DFT results

amorphous SiO2 with 4.1 OH per nm², reaction C8H18O3P* + H2O → OctPO3H2 + OH* at a full inhibitor layer of octylphosphonic acid (bound by OctPO3H2 + OH* → PC8H18O3* + H2O; 4.1 per nm²), 1.45 nm² cell, gas at 10 Pa; transition-state theory on r2SCAN+rVV10 (remark: this method missed its lab check on layers' densities and losses; a higher saddle may lie on the way; no saddle was found; one patch of a glass that a learned potential made; the loss may only thin the layer; the reference surface relaxed to a lower form; the slab has a lower form); log10 of the net rate per site in s⁻¹, ignoring competing reactions (150 °C) -3.6; log10 of the net rate per site in s⁻¹, ignoring competing reactions (250 °C) -0.8; log10 of the net rate per site in s⁻¹, ignoring competing reactions (350 °C) 1.0; log10 of the net rate per site in s⁻¹, ignoring competing reactions (450 °C) 2.3
non-crystalline HfO<sub>2</sub> with 6.7 surface OH groups per square nanometer, reaction C3H4F3S* + H* → CF3C2H4SH at a full inhibitor layer of CF3C2H4SH (bound by CF3C2H4SH + OH* → C3H4SF3* + H2O; 3.3 per nm²), 1.19 nm² supercell; transition-state theory on HSE06-D3(BJ)//r2SCAN+rVV10 (remark: r2SCAN+rVV10 missed its lab check on layers' densities and losses; one patch of a glass that a learned potential made); Arrhenius activation energy of desorption of the gaseous product (250 °C) 1.41 eV; log10 of the rate constant of desorption of the gaseous product in s⁻¹ (250 °C) 4.8
bare Cu(111), (cyclopentadienyl)tris(dimethylamido)hafnium adsorbed on a full inhibitor layer of thiophene (bound by thiophene → C4H3S* + ½ H2; 4.7 per nm²), 1.48 nm² cell; rev-vdW-DF2//r2SCAN+rVV10 (remark: not checked against measurements); molecular adsorption energy (negative if bound) -0.55 eV
bare Ru(0001), H2O adsorbed on a full inhibitor layer of methanesulfonic acid (bound by MeSO3H → CH3SO3* + ½ H2; 5.7 per nm²), 1.57 nm² cell; r2SCAN+rVV10 (remark: the reference surface relaxed to a lower form); shortest distance from the molecule's H to the surface's O 1.76 Å; net Bader charge of the adsorbed molecule -0.03 e
bare W(110), H2 adsorbed on a full inhibitor layer of benzenethiol (bound by PhSH → C6H5S* + ½ H2; 2.0 per nm²), 1.48 nm² cell, gas at 10 Pa; transition-state theory on optB88-vdW//r2SCAN+rVV10 (remark: r2SCAN+rVV10 missed its lab check on layers' densities and losses); log10 of the equilibrium fractional coverage by the intact molecule, ignoring reactions (250 °C) -7.2
TiN (100), bare, reaction [C4H9S]* + RuCpEt(CO)2 → [C4H9S]Ru(C5H5)Et(CO)* + CO (RuCpEt(CO)2 = dicarbonyl(cyclopentadienyl)(ethyl)ruthenium) at a full inhibitor layer of butanethiol (bound by BuSH → C4H9S* + ½ H2; 5.6 per nm²), less one molecule per cell,, 1.78 nm² slab cell, gas phase at 10 Pa; transition-state theory on optB88-vdW//r2SCAN+rVV10 (remark: not checked against measurements; a higher saddle may lie on the way; from a constrained structure, not a true saddle; its electronic state is in doubt; other bonds change too; the reference layer relaxed to a lower form; with estimated vibrations); log10 of the net rate per site in s⁻¹, ignoring competing reactions (150 °C) -33.4; log10 of the net rate per site in s⁻¹, ignoring competing reactions (250 °C) -27.4; log10 of the net rate per site in s⁻¹, ignoring competing reactions (350 °C) -23.3